DD-RSH-CAM gives the point defect K_Y in rhombohedral yttrium oxyfluoride (space group R-3m) (remark: this charge state isn't settled) a minimum K–F interatomic distance in charge state +4 of 2.40 angstrom, an off-center displacement of K (charge state +4) of 0.22 angstrom, a minimum K–O interatomic distance in charge state +3 of 2.48 angstrom, an off-center displacement of K (charge state +3) of 0.17 angstrom, a minimum K–F interatomic distance in charge state +2 of 2.48 angstrom and an off-center displacement of K (charge state +2) of 0.12 angstrom.
RPBE on r2SCAN+rVV10 geometries gives a short-circuited Ru(0001)/Hf0.5Zr0.5O2(111)/Ru(0001) capacitor with a polar Pca2_1 film (N = 6 cation planes, ordered solid solution, hcp Ru coherently strained to the film, abrupt single-domain slab, P measured from cubic Fm-3m fluorite, one monolayer of Mo in place of the top electrode's first plane, polarized away from the top interface) (remark: not checked against measurements) a modification-induced shift of the top electron barrier height relative to the unmodified interface of -0.60 eV.
TASK on r2SCAN+rVV10 geometries gives HfS2 (P-3m1) with P on 2.08% of the S sites (6.2×10²⁰ cm⁻³) (layered bulk crystal, periodic neutral dopants, pristine r2SCAN+rVV10 cell, no SOC) (remark: not checked against measurements) a ΔE_CBM (doped minus undoped, host cores aligned) of 0.020 eV, a remaining spectral weight at the bottom of the conduction band of 99 %, an atom-projected weight of P at the conduction band edge EC of 0.3 % and a minority-spin CBM minus majority-spin CBM of 0.010 eV.
HSE06 gives a Sn_Ga-Li_Ga pair in wurtzite gallium(III) nitride (charge 0, spin 1/2, about C1 symmetry, nucleus: Ga with 4 N at 1.93 to 1.95 Å, 1.94 Å from the atom with the most spin) (remark: the isotropic part lacks core polarization) a ⁶⁹Ga A-tensor eigenvalue of least magnitude of -101 MHz, a ⁶⁹Ga principal hyperfine coupling constant (second largest in magnitude) of -102 MHz and a gallium-69 hyperfine parameter along the principal axis of strongest coupling of -104 MHz.
optB88-vdW//rev-vdW-DF2 gives the reaction CoCp(CO)2(g) + 4 SiH3Cl(g) → CoSi2(s) + CpH(g) + 2 SiCl2(g) + 2 CO(g) + 11/2 H2(g) (remark: this method missed its lab check, putting depositions too far uphill) an E_elec(products) − E_elec(reactants) of 2.85 eV, a free energy change of the reaction at 200 °C, 1 bar of each gas of -0.72 eV, a free energy change of the reaction at 300 °C, 1 bar of each gas of -1.40 eV and a free energy change of the reaction at 400 °C, 1 bar of each gas of -2.07 eV.
PBEsol predicts that a perfect crystal of fluorite NiSi2 (loaded normal to the (113) plane at 0 K, laterally constrained and unsheared, in its minimal cell (no slip allowed)) (remark: not checked against measurements) has a highest normal stress reached in ideal tensile deformation of 26.1 GPa.
r2SCAN ΔSCF on r2SCAN+rVV10 geometries predicts that a surface Hf atom (bonded to 6 O and H; 1.4 Å below the adsorbate-free surface's top heavy atom) beside intact adsorbed SiH3(NiPr2) on clean (-111) face of HfO2 in the monoclinic phase (surface concentration Γ = 0.76 nm⁻²) (remark: its lab check passed, but had no case like this; at best metastable, as a reacted form is lower; less sure for a transition metal in a compound) has a ΔBE(Hf 4f7/2) vs. the substrate peak of -0.01 eV, an initial-state component of the Hf 4f7/2 binding energy shift with respect to the substrate line of 0.03 eV and a final-state (screening) contribution to the Hf 4f7/2 binding energy shift from the substrate line of -0.04 eV.
optB88-vdW on rev-vdW-DF2 geometries gives an ordered monolayer of the sulfonic acid C8H18O3S (R-SO3H → RSO3* + ½ H2, R = octyl) on bare Al(111) (4.15 molecules per nm², 2 per cell) (remark: this kind of calculation missed its lab check; such changes were mostly too negative; noisy by about 0.05 eV; a thicker slab binds a little more weakly) a work function shift ΔΦ on coating of -0.80 eV.
r2SCAN+rVV10 gives a surface Cu atom (bonded to 8 Cu, and to C and Ru of the adsorbate; 0.1 Å above the adsorbate-free surface's top heavy atom) beside intact adsorbed Ru(EtCp)2 on clean Cu(100) surface (surface concentration Γ = 0.99 nm⁻²) (remark: partly dissociated, with a bond stretched by over 18%) a shortest Cu–Cu bond length of 2.51 angstrom, a longest Cu–Cu bond of 2.58 angstrom, a d(Cu–C_ads) of 2.07 angstrom and a d(Cu–Ru_ads) of 2.57 angstrom.
r2SCAN predicts that Mg on C's site next to a vacancy of C in C (space group Fd-3m) (in its lowest form at each charge) (remark: the spin is unsure) has a (−/2−) charge transition level above the VBM of 2.55 eV, a pressure coefficient of the energy separation from the VBM up to the (-1/-2) level of 1 meV/GPa and a pressure coefficient of the energy separation from the (-1/-2) level up to the CBM of 4 meV/GPa.
r2SCAN on r2SCAN+rVV10 geometries gives an N atom (bonded to H and 2 C, and to Si of the surface) of intact adsorbed HNMe2 on bare Si0.5Ge0.5(100) slab with surface dimers buckled in a p(2 × 2) pattern (surface concentration Γ = 0.82 nm⁻²) (remark: one random arrangement of the alloy) a Bader atomic charge q(N) in the electronic ground state of -1.35 e, a Q_Bader of N (final state, incl. core-hole charge) of -1.30 e and an adsorbate's uptake of Bader electrons in response to core ionisation (overstates the charge transfer) of 0.26.
HSE06-D3(BJ)//r2SCAN+rVV10 predicts that the reaction ZrI3* + F* → Zr vacancy + ZrFI3(g) at a top Zr atom (originally bonded to 6 F) on β-ZrF4(-111) (1.80 nm² cell) (remark: not checked against measurements) has a ΔE_des of the etch product of 1.91 eV.
rev-vdW-DF2 gives the reaction Ti(cyclo[CCHCHCHCH])(CH3)2(Cp)* → Ti(CH3)2(Cp)* + cyclo[CCHCHCHCH]* on Si-terminated C49-TiSi2(021) (axes a < c < b) (remark: this method puts whole depositions too far uphill) a ΔEr (each adsorbed species calculated separately) of -0.13 eV.
PBEsol on r2SCAN+rVV10 geometries gives the 6-cation-layer rutile (P42/mnm) TiO2(110) slab in vacuum ((2×1) slab cell, clean, 1 Al-for-Ti and 1 F-for-O substitutions per 38 Å² surface unit cell, dopants at the slab centre) (remark: not checked against measurements) a solution energy (taking up corundum and HF and giving off rutile TiO2 and H2O) of -0.289 eV per Al and an absolute change in vacuum-level offset upon doping of 0.20 eV.
rev-vdW-DF2 gives the reaction Al(C2H5)2F* → Al(C2H5)2* + F* on Al-terminated Ni2Al3(10-11) (remark: this method missed its lab check) a forward activation barrier from the adsorbed reactant of 0.55 eV and a transition-state energy referenced to the vapour-phase reactant of -1.34 eV.
r2SCAN molecular dynamics predicts that the recoil ejection of N from the surface of clean Mo(100) surface after addition of 15.2 N/nm² (single trajectory, topmost N bonded to 3 Mo atoms of the slab and given 8.299 eV of kinetic energy along the outward normal, 0.79 nm² supercell, T = 0 K) has a pull-back force on N at 5.23 fs of 5.81 eV/Å, a pull-back force on N at 11.76 fs of 6.07 eV/Å, a pull-back force on N at 21.47 fs of 2.11 eV/Å, a pull-back force on N at 32.94 fs of 0.95 eV/Å and a pull-back force on N at 52.46 fs of 0.33 eV/Å.